B8S15 (space group Cm) / DFT (r2SCAN) / V/N 33.6 Å³ per atom
SnLi2SiS4 (space group I-42m, No. 121) / r2SCAN+rVV10 / magnetization M 0.00 μB/atom